First-principles data

amorphous In-Ga-Zn oxide (In:Ga:Zn = 3:2:1) / r²SCAN (remark: a learned potential made the glass; sensitive to soft modes) / ionic part of the static dielectric constant 10.2
amorphous In–Ga mixed oxide, In:Ga = 3:1 in at.% / r²SCAN (remark: a learned potential made the glass; sensitive to soft modes) / ionic part of the static dielectric constant 11.1